{"formula": "AlB₅N₄P₂", "sg": "#8", "xc": "GFN1-xTB (tight binding)", "remark": "doubtful: the gap is so narrow that the bands may be crossed or inverted", "calculated band gap [eV]": 0.1}
{"formula": "MgSe2", "sg": "P63/mmc", "xc": "DFT-PBEsol", "near-Fermi-level density of states (DOS, window half-width ≈ 0.2 eV) [states/eV per atom]": 0.131}
{"formula": "Mo₃FeN₄", "sg": "#10", "case": "-1.5% strain applied along the [010] axis", "xc": "RPBE", "near-Fermi-level density of states (DOS, window half-width ≈ 0.2 eV) [states/eV per atom]": 0.573, "electron spin polarization in an energy window around E_F [%]": -4.01, "maximum atom-resolved spin moment [μ_B]": 2.819}
{"formula": "CdCoO₂", "sg": "#26", "case": "ferromagnetic (100) planes stacked antiferromagnetically", "xc": "DFT (r2SCAN)", "net magnetic moment μ [μ_B/atom]": 0.0}
{"formula": "Cu₂InGaO₄", "sg": "#12", "case": "P = 2.5 GPa", "xc": "DFT-PBEsol", "mean atomic volume [Å³/atom]": 12}
{"formula": "BaCoCu9Si4", "sg": "C2/m", "xc": "DFT-PBE", "calculated band gap on the k-point mesh, which may exceed the true gap (0 if below 0.1 eV) [eV]": 0.00}
{"formula": "Pb₂HfTiO₆", "sg": "#160", "xc": "DFT-PBE", "remark": "without LO-TO splitting", "top zone-centre optical mode [cm-1]": 778}
{"formula": "Hf₃Zr", "sg": "#25", "case": "P = 2 GPa", "xc": "DFT-PBEsol", "mean atomic volume [Å³/atom]": 21}
{"formula": "K₂SeBr₆", "sg": "#225", "case": "-0.5% strain applied along the [110] axis", "xc": "rSCAN", "calculated minimum direct band gap [eV]": 2.205}
{"formula": "CdZnSe2", "sg": "R3m", "case": "+1% biaxial strain in the (0001) plane", "xc": "PET-OMAD-S+D3(BJ) (machine-learned potential)", "energy relative to the unstrained structure [meV/atom]": 1.527, "mean in-plane normal stress in the tension-positive convention [GPa]": 0.994}
{"formula": "TaRuO₄", "sg": "#14", "case": "+2.4% strain applied along the [001] axis", "xc": "DFT-PBEsol", "maximum atom-resolved spin moment [μ_B]": 0.401, "energy relative to the unstrained structure [meV/atom]": 4.644, "stress along the uniaxial loading direction (positive for tension) [GPa]": 6.353}
{"formula": "Mo2Co2Ni", "sg": "I4/mmm", "case": "+2.25% biaxial strain in the (110) plane", "xc": "DFT-PBEsol", "strain perpendicular to the (110) plane [%]": -3.406}
{"formula": "Hf2CS MAX phase", "sg": "P63/mmc", "xc": "DFT-PBEsol", "near-Fermi-level density of states (DOS, window half-width ≈ 0.2 eV) [states/eV per atom]": 0.154}
{"formula": "alpha-Sn", "xc": "WC", "near-Fermi-level density of states (DOS, window half-width ≈ 0.2 eV) [states/eV per atom]": 0.097}
{"formula": "BaGe", "sg": "#63", "xc": "DFT (LDA)", "remark": "doubtful", "Fermi-surface average of v_F [10⁵ m/s]": 3.421}
{"formula": "Al₅InN₄As₂", "sg": "#8", "xc": "DFT-PBEsol", "near-Fermi-level density of states (DOS, window half-width ≈ 0.4 eV) [states/eV per atom]": 0.048}